First-principles data

Task: estimate the r²SCAN result for B4 Ti3 Zn1 (#47).
Answer: computed energy gap 0.0 eV